Computed values

1. Pd-Ni compound Pd2Ni3 [C2/m], (100) facet, 7.4-Å-thick slab: DFT-PBEsol average DOS within approximately ±0.2 eV of the Fermi level 1.769 states/eV per atom, spin polarization around the Fermi energy -81.07 %, maximum atom-resolved spin moment 0.906 μ_B
2. TiTaCN [R3m], (11-20) surface, 9.2 Å film: BLYP (remark: doubtful) average DOS within approximately ±0.2 eV of the Fermi level 0.316 states/eV per atom
3. cubic zirconium(III) nitride: DFT-PBEsol average DOS within approximately ±0.2 eV of the Fermi level 0.336 states/eV per atom, average Fermi velocity 10.14 10⁵ m/s
4. WRuN (tungsten ruthenium nitride) [P4/nmm]: r2SCAN+rVV10 average DOS within approximately ±0.2 eV of the Fermi level 0.666 states/eV per atom